When a 3-atom W cluster on monolayer 1T-SnS2 (lowest form found, including any reaction with the surface) is calculated with rev-vdW-DF2 (remark: the same calculation in r2SCAN+rVV10 missed its lab check; it reacts with the surface, and a lower structure may well be missing), the E_b = [n E_adatom/slab − E_cluster/slab − (n − 1) E_slab]/n is 0.72 eV, the energy per atom above the bulk-metal reference is 0.61 eV and the average binding energy per atom of the supported cluster, free-atom reference (positive = bound) is 8.12 eV. When ferroelectric Pca21-phase HfO2 with uncompensated V_O (6.25% of O sites) (polarization flipped uniformly in a stress-free Hf32O60 cell, polar layers and nonpolar spacers trading roles) is calculated with r2SCAN (remark: not checked against measurements), the transition-state energy for polarization switching, relative to the initial polar state is 73.6 meV per formula unit, the energy difference between the reversed and initial states at fixed dopant positions is 24.7 meV per formula unit and the spontaneous polarization P_s (half the switched charge along c) is 52.4 μC/cm2. We ran scalar-relativistic r2SCAN on an isolated neutral Zn–Zn atom pair (classical trajectories on the repulsive branch of the lowest potential curve found, at the stated c.m. energy) (remark: not checked against measurements) and found that its transport cross-section σ_tr at E = 100 eV is 3.62 Å², its transport cross-section σ_tr at E = 300 eV is 2.28 Å², its transport cross-section σ_tr at E = 1000 eV is 1.22 Å² and its transport cross-section σ_tr at E = 3000 eV is 0.616 Å². When an isolated neutral Kr–Ta atom pair (lowest-lying state found, measured from the free-atom dissociation limit) is calculated with scalar-relativistic MP2 (remark: not checked against measurements; lacks spin-orbit coupling, which matters here), the V(r = 1.1 Å) is 141.6 eV, the V(r = 1.2 Å) is 93.97 eV, the V(r = 1.3 Å) is 62.82 eV, the V(r = 1.4 Å) is 42.53 eV, the V(r = 1.5 Å) is 28.77 eV and the V(r = 1.6 Å) is 19.52 eV. When an extra Cl atom in amorphous Ta2N (in one cell, at the most stable site, with nearby atoms Ta 2.44, Ta 2.46, Ta 2.50, Ta 2.72 Å away, without zero-point energy) is calculated with RPBE on rescaled r2SCAN geometries (remark: not checked against measurements; a cell of the glass isn't fully settled; a learned potential made the glass), the solution energy E_s per dissolved atom at the energetically preferred site, from Cl2 gas is -0.32 eV. We ran r2SCAN+rVV10//PBE0-D3(BJ) on the gas-phase reaction Al(CH3CH(CH2)CH3)2(acac) → Al(CH3CH(CH2)CH3)(acac)(CH3) + CH3CHCH2 (acac: acetylacetonate) (remark: the same calculation in ωB97M-V missed its lab check on main-group barriers) and found that its ΔH‡ at 298 K for one step is 221.9 kJ mol⁻¹. When benzaldehyde adsorbed on TiN(111), with a full layer of O in the places of the next N, and H on one O in three (adsorbed as the whole molecule, 1.08 per square nanometre) is calculated with r2SCAN+rVV10 (remark: not checked against measurements; an idealized termination; a bond of the surface opens), the binding energy to the surface (negative if bound) is -1.07 eV. When an O atom (bonded to 3 Ga at 1.81 to 1.96 Å) in Ga2O3 in the amorphous phase (non-defective cell, melt-quench realization 1) is calculated with HSE06 on r2SCAN geometries (remark: such values missed their lab check; a learned potential made the glass), the nuclear quadrupole coupling constant C_Q of ¹⁷O is 6.26 MHz. We ran HSE06 on r2SCAN+rVV10 geometries on monoclinic (P21/c) ZrO2 with Ge on 6.25% of the cation sites (clamped to the polar phase's (111) plane at +3% biaxial strain, in its own lowest orientation, one quasi-random Zr30Ge2O64 cell) (remark: not checked against measurements) and found that its computed E_g (counting any defect levels) is 5.04 eV. When a three-coordinated Si dangling-bond site (all three neighbours O) near the interface of SiO2 on a Si(001) substrate, interface model 2 (2.6 Å into the amorphous SiO2 from interface 1, total charge 0, reaction: Si-H + NH3 → Si-NH2 + H2) is calculated with HISS (remark: one path at one site in one model; an end point may not be fully relaxed; more than one step, with one saddle converged; not checked against measurements), the activation energy of the forward reaction is 2.23 eV and the reverse energy barrier is 2.46 eV. We ran ωB97M-V//ωB97X-D3(BJ) on the gas-phase ion-pair formation e⁻ + SnMe2(OH) → SnMe2⁺ + OH⁻ + e⁻ (remark: not checked against measurements) and found that its minimum energy thermochemically required for the reaction at 0 K is 8.77 eV. When the reaction [C4H9O3P]H* + Hf(OtBu)4 → [C4H9O3P]Hf(OtBu)3* + tBuOH (Hf(OtBu)4 = tetrakis(tert-butoxo)hafnium) at a full inhibitor layer of butylphosphonic acid (bound by BuPO3H2 + OH* → PC4H10O3* + H2O; 3.3 per nm²), less one molecule per cell, on OH-terminated amorphous HfO2 (6.7 OH nm⁻²) (cell footprint 1.19 nm², gas pressure set to 10 Pa) is calculated with transition-state theory on optB88-vdW//r2SCAN+rVV10 (remark: not checked against measurements; crowded by its periodic images; one patch of a glass that a learned potential made; other bonds change too; with estimated vibrations), the lg(r_net / s⁻¹) per site, competing pathways excluded, T = 150 °C is 1.1, the lg(r_net / s⁻¹) per site, competing pathways excluded, T = 250 °C is 1.3 and the lg(r_net / s⁻¹) per site, competing pathways excluded, T = 350 °C is 0.1. When an In atom (bonded to 6 O; 3.91 Å from the defect) at interstitial H (charge -1; as a hydroxyl; nearest metals In at 2.6 Å, In at 2.7 Å, In at 2.8 Å, In at 2.9 Å and In at 2.9 Å) in amorphous In-Zn-O with In:Zn = 5:1 is calculated with r2SCAN (remark: such values missed their lab check, which had only other elements; a learned potential made the glass; it may ionize in a larger cell; metals trap two of the electrons, and in HSE06 such forms are almost never as stable as charge +1; includes a lasting rearrangement of the glass), the indium-115 quadrupolar coupling C_Q is 334 MHz and the EFG asymmetry parameter η is 0.42. When the reaction Ru(PhEt)(Et-chd) → C16H21Ru* + H* (by C-H scission; Ru(PhEt)(Et-chd) = (1-ethyl-1,4-cyclohexadiene)(ethylbenzene)ruthenium) on bare W(110) surface (supercell area of 1.13 nm²) is calculated with RPBE//r2SCAN+rVV10 (remark: not checked against measurements), the E(adsorbed products) − E(separated reactants) is -1.67 eV. When CH3C(CH2)OH on Ir(111) is calculated with optB88-vdW//rev-vdW-DF2 (remark: the same calculation in rev-vdW-DF2 missed its lab check), the ΔE_ads (negative for stable adsorption) is -1.53 eV and the reaction energy to form it from the gases CH4, H2O and H2 is 1.78 eV. We ran ωB97X-D3(BJ) on gaseous TeCl(OMe)⁺ (doublet, cation of: chloro(methoxo)tellurium) and found that its vibrational zero-point energy is 1.177 eV, its lowest harmonic wavenumber ν̃_min is 65 cm⁻¹ and its max. harmonic vib. freq. is 3212 cm⁻¹. When the reaction MoF6 → MoF5* + F* (with one of the surface's O pulled off it and onto the Mo in the product's settled form) on amorphous Ta2O5 with 4.7 OH per nm² (1.27 nm² cell) is calculated with HSE06-D3(BJ)//r2SCAN+rVV10 (remark: r2SCAN+rVV10 missed its lab check on barriers; one patch of a glass that a learned potential made; the slab has a lower form), the E_TS relative to the separated reactants is -0.97 eV. We ran a collision-limit estimate on r2SCAN-D4//PBE0-D3(BJ) on the gas-phase reaction YCl2(OEt) → YCl2 + OEt (remark: not checked against measurements) and found that its log10 k_∞ (s⁻¹), upper bound, 200 °C is -32.9, its log10 k_∞ (s⁻¹), upper bound, 300 °C is -23.8 and its log10 k_∞ (s⁻¹), upper bound, 400 °C is -17.4. When the aqueous Ge(GeH3)2(OH)-SiH3 + F⁻ reaction (Ge–Si cleavage, SiGe cluster model) (3 additional explicit water molecules, 1 M etchant, direct pathway without adduct formation) is calculated with LC-ωPBE-D3(BJ)/SMD//B3LYP-D4 (remark: this method missed its lab check; ωB97M-V's barriers for Ge and SiGe are far above those from measured etch rates), the maximum Gibbs energy rise from the reactants or any minimum to a later transition state at 25 °C is 155.8 kJ mol⁻¹ and the log10(k_Eyring/s⁻¹) per bond at 25 °C with 1 mol/L etchant is -14.5. When polar orthorhombic ZrO2 (space group 29) with a cation-site C fraction of 6.25% (zero pressure, one Zr30C2O64 SQS) is calculated with r2SCAN+rVV10, the cell volume normalised by the number of cation sites is 33.92 Å3 and the mean anion polar displacement (fluorite reference) is 0.260 Å. When an O atom (bonded to 1 In and 2 Ga; to 2 In and 2 Ga without the defect; 3.50 Å from the defect) at interstitial H (charge +1; as a hydroxyl; nearest metals Ga at 2.4 Å, In at 2.4 Å, Ga at 2.6 Å, Ga at 2.6 Å and In at 2.8 Å) in amorphous In-Ga oxide (In:Ga = 2:1) is calculated with HSE06 on r2SCAN geometries (remark: such values missed their lab check; a learned potential made the glass; includes a lasting rearrangement of the glass), the nuclear quadrupole coupling constant C_Q of ¹⁷O is -3.38 MHz. When the CHOH* → HCO* + H* step on the Si-terminated RhSi(011) slab (MnP prototype, axes b < a < c) is calculated with RPBE//rev-vdW-DF2, the E_a from the adsorbed reactant is 0.43 eV. We ran transition-state theory on optB88-vdW//r2SCAN+rVV10 on the reaction Ru(tmm)(CO)3 → Ru(tmm)(CO)2* + CO* (Ru(tmm)(CO)3 = tricarbonyl(trimethylenemethane)ruthenium) at a full inhibitor layer of 1-hexyne (bound by BuCCH → C6H9* + ½ H2; 6.1 per nm²), less one molecule per cell, on bare Cu(111) surface (cell footprint 1.48 nm², gas pressure set to 10 Pa) (remark: not checked against measurements; from a constrained structure, not a true saddle; the inhibitors move aside, over an unknown barrier; the top may be a constrained point on the way into the layer; with estimated vibrations) and found that its Arrhenius parameter E_a for the rate constant from the adsorbed state at 250 °C is 2.15 eV, its log10 k_fwd (k_fwd in s⁻¹, adsorbed reactant) at 250 °C is -8.7, its lg(k_rev/s⁻¹), T = 250 °C is -0.5 and its log10(r_fwd / s⁻¹) per site at 250 °C, reverse reaction neglected is -16.9. We ran ωB97M-V/C-PCM//B3LYP-D4 on F⁻-induced Ge-Si bond rupture with NH4⁺ present in the Ge(SiH3)(OH)2-SiH3 cluster model of SiGe in aqueous media (explicit solvation by 3 extra waters, 1 molar etchant in preassociated form, associative channel) (remark: this method missed its lab check; the change with temperature is unreliable; ωB97M-V's barriers for Ge and SiGe are far above those from measured etch rates) and found that its log10 of the reaction rate per bond in 1/s from the Eyring equation at 80 °C with the preassociated etchant complex at 1 M is -7.9.